Computed values

| Formula | Space group | Case | Theory | Result |
|---|---|---|---|---|
| Li4Cl3Br | #65 | -3% uniaxial strain parallel to [100] | vdW-DF2 | elastic strain energy 3.014 meV/atom; σ (uniaxial, tension positive) -1.763 GPa |
| In3Al2As4Bi | #160 | - | DFT (PBE) | ρ 5.210 g/cm³; average nearest-neighbor distance 2.614 Å; lattice constant a 4.315 Å; c-axis lattice parameter 53.79 Å; average of the 4 shortest interatomic distances from the Bi site 2.828 Å |
| Ge2Al2O5 | #164 | - | DFT-LDA | volume 11 Å3/atom |
| InGa2AlO6 | #146 | - | DFT (r2SCAN) | calculated band-gap energy 3.3 eV |